First-principles data

DFT-r2SCAN run on wurtzite AlN [P63mc], Be on Al's site next to Zr on Al's site, in its lowest form at each charge (remark: not checked against measurements) finished: lowest principal value of the force dipole tensor at defect charge q = +1, Fermi level at the top of the valence band (positive when it dilates the crystal) = 6.0 eV, second-largest principal value of the elastic dipole tensor Pij at q = +1 with the Fermi level at the valence band edge (positive sign for expansion) = 6.4 eV, largest principal elastic dipole component, q = +1, Fermi level referenced to and set at the VBM (positive sign for lattice dilation) = 13.3 eV
r2SCAN+rVV10 run on Si0.5Ge0.5(100), dimers OH-terminated on Si and H-terminated on Ge, alternating sides along the row, gain peak (mostly the O-H stretch of weakly hydrogen-bonded OH bonded to Si) in the infrared difference spectrum (after less before, reacting groups only, field normal to the surface, 20 cm-1 line width) of the step O-H* + HfCl4 → O-HfCl3* + HCl, 1.2 nm² cell (remark: not checked against measurements; one random arrangement of the alloy; the product may have lower forms) finished: integrated absorption intensity A gained per cell, as for one IR line of equal height = 67 km/mol
HSE06 on r2SCAN geometries run on amorphous In-Ga-Zn-O (In:Ga:Zn = 3:2:1), O atom (bonded to 2 In and 1 Ga; 3.94 Å from the defect) at an O vacancy (charge 0; the missing O was bonded to 3 In; nearest metals In at 1.7 Å, In at 2.0 Å, In at 2.3 Å, Ga at 3.0 Å and Ga at 3.5 Å) (remark: such values missed their lab check; a learned potential made the glass) finished: oxygen-17 quadrupolar coupling C_Q = 5.45 MHz
B2GP-PLYP-D3(BJ)//ωB97X-D3(BJ) run on the gas-phase dissociative ionization e⁻ + SeMe(NEt2) → Se(NEt2)⁺ + CH3 + 2 e⁻ (remark: not checked against measurements) finished: 0 K thermochemical threshold energy = 9.51 eV
DFT-r2SCAN run on ZrSi2 (zirconium disilicide) [#63], V_Zr–S complex, S next to 2 Si and 5 Zr, host Si displaced off the lattice sites finished: minimum S-Si distance = 2.44 Å, minimum S-Zr distance = 2.67 Å, distance from S to the nearest ideal Si lattice site (vacant) = 0.11 Å, distance from S to the nearest Zr vacancy = 2.9 Å
LAK on r2SCAN geometries run on amorphous-phase In2O3, O atom (of a hydroxyl; neighbours In at 2.27 Å (which has 5 O), In at 2.30 Å (4 O), In at 2.31 Å (5 O); H at 0.985 Å; 0.99 Å from the defect) at an O vacancy holding two H (charge +2; as one H on metal and a hydroxyl; the missing O was bonded to 3 In; nearest metals In at 2.2 Å, In at 2.3 Å, In at 2.4 Å, In at 3.2 Å and In at 3.2 Å) (remark: such values missed their lab check; a learned potential made the glass) finished: oxygen-17 quadrupolar coupling C_Q = -5.47 MHz, asymmetry parameter η of the electric field gradient tensor = 0.23
DFT-r2SCAN run on fluorinated anatase TiO2(001), with 4.7 terminal F per nm², recoil ejection of F from the surface, kick along the outward normal to the F atom, which has 1 F-Ti bond to the surface and is outermost, 1.28 nm² cell at 0 K (remark: not checked against measurements) finished: vertical dissociation energy for removing a neutral fluorine atom at fixed geometry = 5.79 eV
optB86b-vdW on r2SCAN geometries run on ZrB2 (zirconium diboride) [#191], Na_i migration (remark: not checked against measurements) finished: migration barrier within the (001) plane = 0.74 eV, migration energy for three-dimensional diffusion = 1.92 eV
binary-encounter-Bethe (BEB) theory on Hartree-Fock orbitals with an ωB97M-V threshold run on gaseous CH3I, name: iodomethane (remark: this method missed its lab check) finished: total electron-impact ionization cross section at the peak = 8.67 Å²
PBEsol ΔSCF on r2SCAN+rVV10 geometries run on hydroxylated α-Al2O3(0001) surface with 15.3 bridging OH groups per nm², Cl atom (in Cl2Sb; bonded to Sb; accepting an H bond from O; one of 2 alike) of the adsorbed product of the step O-H* + SbCl3 → O-SbCl2* + HCl, coverage 0.73 per nm² (remark: its lab check passed, but had no case like this; the product may have lower forms; less sure, as electrons probably drifted into a level that the hole pulls down) finished: Cl 2p3/2 BE (vs. E_vac of the adsorbate-free surface, one-point calibration to experiment) = 202.64 eV
ωB97M-V//ωB97X-D3(BJ) run on product complex of the gas-phase abstraction Ru(C6H6)(chd) + O → Ru(cyclo[CH2CHCHCHCHCH])(C6H6) + OH, triplet; chd: 1,3-cyclohexadiene (remark: not checked against measurements) finished: enthalpy at 298 K with respect to the infinitely separated reactants = -266.5 kJ mol⁻¹
r2SCAN+rVV10//rev-vdW-DF2 run on reaction of adsorbed Mo(CH2CHCHCH2)3 with adsorbed O to give adsorbed Mo(CH2CHCHCH2)2(CH2CHCCH2) and adsorbed OH on Mo(110) pre-covered with 9.1 O atoms per nm², 1.75 nm² cell (remark: the same calculation in rev-vdW-DF2 missed its lab check on clean surfaces' barriers) finished: ETS − EIS, with the reactants adsorbed separately as the initial state = 1.61 eV
DFT-PBEsol run on single Ni atom adsorbed at the B step edge (triangular microfacet) of Os(0001) (remark: the same calculation in r2SCAN+rVV10 missed its lab check on barriers) finished: activation energy for adatom hopping on the upper terrace = 0.358 eV, edge-diffusion activation barrier at the lower step edge (hop mechanism) = 0.559 eV, descent saddle-point energy for the hop mechanism, relative to the upper-edge adsorption site = 0.467 eV, Ehrlich–Schwoebel barrier for hopping (step-descent saddle energy minus terrace saddle energy) = 0.152 eV
DFT-HSE06 run on Si3N4/Si(111) interface, N atom (bonded to 3 Si at 1.76 to 1.80 Å; 5.1 Å from the defect's centre; 2.9 Å into the amorphous Si3N4 from the other interface) at an N vacancy (charge 0; spin moment 1 μB; 4.2 Å into the amorphous Si3N4 from the interface) in a stack (remark: one small model of the interface; atoms move off their sites) finished: ground-state intrinsic atomic orbital (IAO) charge on the nitrogen atom = -1.07 e
RPBE on rescaled r2SCAN geometries run on ZrN (zirconium nitride) [#225], V_N–He complex (remark: not checked against measurements) finished: log10 of the vacancy concentration per host atom required to trap 50% of the He at 100 °C = -12.3, log10 of the vacancy concentration per host atom required to trap 50% of the He at 400 °C = -7.4, log10 of the vacancy concentration per host atom required to trap 50% of the He at 800 °C = -5.1
BEEF-vdW on rev-vdW-DF2 geometries run on bare β-Mo2N(001), ordered monolayer of the carboxylic acid C13H26O2 (R-COOH → RCOO* + ½ H2, R = dodecyl) (remark: this kind of calculation missed its lab check; r2SCAN+rVV10's magnetism here may be an artefact) finished: packing density with the lower energy per molecule (3.69 vs. 5.54) = 3.69 molecules/nm²
B2GP-PLYP-D3(BJ)//ωB97X-D3(BJ) run on Cl atom elimination upon electron attachment to isolated ScCl3(PH3) yielding ScCl2(PH3)⁻ as fragments held weakly together (remark: not checked against measurements) finished: 0 K thermochemical threshold energy = 4.67 eV
DFT-r2SCAN run on amorphous gallium-zinc oxide (5:1 Ga:Zn), O atom (bonded to 3 Ga at 1.85 to 2.02 Å), defect-free, quenched sample 3 (remark: such values missed their lab check; a learned potential made the glass) finished: oxygen-17 quadrupolar coupling C_Q = 4.89 MHz, asymmetry parameter η of the electric field gradient tensor = 0.51
DFT-HSE06 run on wurtzite gallium nitride [#186], complex of the H interstitial and Al at the Ga position, net spin 1 μB at charge 0 and 0 μB at charge -1 (remark: one charge is never the lowest (negative U); the pair isn't bound at some charges; from an extrapolated curve; such barriers missed their lab check, and real ones can be far lower) finished: Eb,p (classical, CC diagram, q = -1 before capture) = 0.43 eV
HSE06 on r2SCAN geometries run on amorphous gallium-zinc oxide (1:5 Ga:Zn), Zn atom (bonded to 5 O; 3.20 Å from the defect) at interstitial H (charge -1; as H on metal; nearest metals Zn at 1.6 Å, Zn at 1.8 Å, Zn at 3.0 Å, Zn at 3.0 Å and Zn at 3.2 Å) (remark: such values missed their lab check; a learned potential made the glass; usually not the lowest form at this charge) finished: QCC C_Q for Zn-67 = -10.4 MHz
r2SCAN ΔSCF on r2SCAN+rVV10 geometries run on O(2×2)/Ru(0001) surface with hcp-site O at 1/4 ML coverage, W atom (in Cl4W; bonded to 4 Cl, and to O and 2 Ru of the surface) of reacted WCl6 (split into Cl4W (on O and Ru) and 2 × Cl (on Ru)), coverage 0.99 per nm² (remark: its lab check passed, but had no case like this; its calibration, in a metal, may not carry over; other products may be lower; less sure for a transition metal in a compound) finished: binding energy of the W 4f7/2 photoemission line (zero at the Fermi level, calibrated using one measured line) = 32.88 eV
RPBE on r2SCAN geometries run on Pd2Si (palladium silicide) [#189], Ir at the Si position, the lowest of the inequivalent sites, rich limits set by the pure elements or spontaneous vacancies, ignoring other compounds (remark: not checked against measurements) finished: heat of solution of bulk iridium at the Pd-rich limit = 0.79 eV, heat of solution of bulk iridium at the Si-rich limit = 2.77 eV
RPBE//r2SCAN+rVV10 run on Pd(111) whose terrace holds 1.0 Br atoms per nm², etch step *PdBr + *Br → PdBr2(g) (the Pd is an adatom, and takes Br from the terrace), 1.05 nm² cell (remark: not checked against measurements; a higher saddle may lie on the way; another form of the site takes a further ligand with no barrier; its electronic state is in doubt; the saddle may be that of another motion) finished: activation energy Ea = 0.12 eV, reverse activation energy from the adsorbed products = 0.23 eV
optB88-vdW on rev-vdW-DF2 geometries run on adsorbate-free Ni(111) surface, ordered monolayer of the phosphonic acid C12H27O3P (R-PO(OH)2 → RPO3H* + ½ H2, R = dodecyl), 3.21 molecules per nm², 1 per cell (remark: not checked against measurements; uncertain by about 0.2 μB) finished: spin moment of the ferromagnetic slab after coating minus that before = 0.3 μB per molecule
PBEsol on HSE06 geometries run on monoclinic hafnium oxide, complex of the Cu interstitial and In at the Hf position, charge -1, spin 1/2, about C1 symmetry, nucleus: Hf with 7 O at 2.07 to 2.28 Å and 1 Cu at 2.69 Å, 2.69 Å from the atom with the most spin (remark: hardly checked against measurements for such a metal; this charge is never the stable one; the orbital term is left out, and may be large; the isotropic part lacks core polarization) finished: isotropic hyperfine coupling constant of ¹⁷⁷Hf = 3.40 MHz, ¹⁷⁷Hf dipolar HFC A_dip (A∥ = A_iso + 2A_dip) = 3.04 MHz
DFT-r2SCAN run on amorphous In-Ga-Zn oxide (In:Ga:Zn = 1:4:1), O atom (bonded to 1 In and 2 Ga; 2.51 Å from the defect) at an O vacancy holding two H (charge 0; as two H on metals; the missing O was bonded to 2 Ga and 1 Zn; nearest metals Ga at 1.8 Å, Ga at 2.4 Å, Zn at 2.6 Å, Ga at 3.0 Å and Ga at 3.6 Å) (remark: not checked against measurements; a learned potential made the glass; includes a lasting rearrangement of the glass; with the core hole its sign may differ) finished: O 1s binding energy shift in the initial-state approximation, relative to the O mean in the pristine film = 0.46 eV, defect-induced initial-state shift in the O 1s binding energy of the same atom = 0.56 eV
r2SCAN+rVV10 run on amorphous phosphosilicate with a 1:8 phosphorus-to-silicon atom ratio (represented by Si32P4O74), reaction Si-O + CH3OH → Si-OCH3 + H-O of one molecule with one Si-O bond, at one 1.61 Å bond picked as typical, with the attacked Si bonded to 4 O, and the leaving O to 2 Si at an angle of 162° to the bond (remark: this method missed its lab check on reaction energies; the glass is a bond-switching model) finished: free energy change of the reaction at 25 °C with every gaseous species at 1 bar = 1.16 eV, free energy change of the reaction at 400 °C with every gaseous species at 1 bar = 1.83 eV, free energy change of the reaction at 900 °C with every gaseous species at 1 bar = 2.67 eV
HSE06 (relaxed in HSE06) + transition-state theory with r2SCAN prefactors run on interstitial H in a-InGaZnO4 at a reduced density of 5.24 g/cm³ (remark: a learned potential made the glass; the activation energy is too high, to judge by measurements) finished: sample-to-sample standard deviation of the diffusion activation energy, charge +1, 100–400 °C = 0.17 eV
RPBE run on tungsten solute at the Σ11[1-10](332) symmetrical tilt grain boundary in face-centered cubic copper, one solute atom per 1.20 nm² (remark: the same calculation in r2SCAN missed its lab check) finished: minimum segregation energy over all sites, relative to a substitutional site in bulk Cu (negative if bound) = -0.09 eV
r2SCAN ΔSCF on r2SCAN+rVV10 geometries run on bare Al(111) slab, N atom (bonded to O, and to 3 Al of the surface) of intact adsorbed NO, coverage 0.91 per nm² (remark: its lab check passed, but had no case like this; at best metastable, as a reacted form is lower) finished: binding energy of the N 1s photoemission line (zero at the Fermi level, calibrated using one measured line) = 397.50 eV
rev-vdW-DF2 run on reaction iPr-amd* → CH3CH(CH3)NC(CH3)NC(CH3)CH3* + H* on Al/Cu-terminated θ-CuAl2(101), iPr-amd: N,N'-diisopropylacetamidinate (remark: not checked against measurements) finished: reaction energy with each species adsorbed separately = 0.27 eV
r2SCAN with half a core hole run on amorphous gallium-zinc oxide (2:1 Ga:Zn), O atom (of a hydroxyl; neighbours Ga at 1.93 Å (which has 5 O), Zn at 2.18 Å (5 O), Zn at 2.24 Å (5 O); H at 0.971 Å; 0.97 Å from the defect) at interstitial H (charge +1; as a hydroxyl; nearest metals Ga at 2.3 Å, Zn at 2.6 Å, Zn at 2.6 Å, Ga at 3.0 Å and Zn at 3.3 Å) (remark: such values missed their lab check; a learned potential made the glass) finished: chemical shift of the O K absorption edge onset vs. the same atom with the defect absent = 2.12 eV, O K-edge XAS centroid shift vs. the same atom in the defect-free structure = 1.29 eV